First-principles data

Calculations on gaseous MgCpPh (name: (cyclopentadienyl)(phenyl)magnesium) with binary-encounter-Bethe (BEB) theory on Hartree-Fock orbitals with an ωB97M-V threshold (remark: not checked against measurements) yield a rate coefficient for ionization by electron impact (Maxwell–Boltzmann distribution, k_BT_e = 2 eV) of 1.3e-15 m³/s, a rate coefficient for ionization by electron impact (Maxwell–Boltzmann distribution, k_BT_e = 3 eV) of 8.2e-15 m³/s, a rate coefficient for ionization by electron impact (Maxwell–Boltzmann distribution, k_BT_e = 5 eV) of 4.4e-14 m³/s and a rate coefficient for ionization by electron impact (Maxwell–Boltzmann distribution, k_BT_e = 10 eV) of 2e-13 m³/s.